## MoO2Cl2* → MoOCl2* + O* on Mo(321) already carrying 7.2 × 10¹⁴ CO/cm², lateral cell area: 1.11 nm²
harmonic transition-state theory on RPBE//rev-vdW-DF2 results
remark: the layer rearranges into a higher form than its reference, and a lower one may exist; may be too fast, as any rise to the separated fragments isn't counted
log10 of the reaction probability per collision from the gas (300 °C, if the layer doesn't block it): 0.0

## CH3CH(CH3)OH* dissociation to CH3C(CH3)OH* and H* on Ru(0001) with 1.9 preadsorbed methylcyclopentadienyl groups per nm², lateral cell area: 1.59 nm²
harmonic transition-state theory on rev-vdW-DF2 results
remark: this method missed its lab check on clean surfaces' barriers; any barrier to entering the layer is left out; may be too fast, as any rise to the separated fragments isn't counted
log10 of the reaction probability per collision from the gas (300 °C, if the layer doesn't block it): -4.6

## reaction Rh(EtCp)(chd)* → Rh(chd)* + (EtCp)* on Rh(111) precovered with 7.6 CO per nm², 1.57 nm² cell, chd: 1,3-cyclohexadiene
harmonic transition-state theory on rev-vdW-DF2 results
remark: this method missed its lab check on clean surfaces' barriers; a lower path may have been missed; any barrier to entering the layer is left out; DFT didn't follow the whole path; may be too fast, as any rise to the separated fragments isn't counted
log10 of the reaction probability per collision from the gas (300 °C, if the layer doesn't block it): 0.0

## the reaction Ir(C2H4)2(acac)* → Ir(C2H4)(acac)* + C2H4* on Ir(211) precovered with 2.2 Si per nm², 1.82 nm² cell, acac: acetylacetonate
harmonic transition-state theory on optB88-vdW//rev-vdW-DF2 results
remark: the same calculation in rev-vdW-DF2 missed its lab check on clean surfaces' barriers; only an estimate, as no saddle converged; may be too fast, as any rise to the separated fragments isn't counted
log10 of the reaction probability per collision from the gas (300 °C): 0.0